Computed values

* ordered Zr0.5Ti0.5Se2 (space group No. 10), +3% (100) biaxial strain: rVV10 theoretical E_gap 0.00 eV
* La2SH4 (space group No. 166), in the Ac2SH4 lattice: DSH theoretical E_gap 3.28 eV
* SnZnCu2S4 (space group No. 111): DFT-HSE06 theoretical E_gap 1.17 eV
* Sn2YMg (space group No. 123): HISS theoretical E_gap 0.00 eV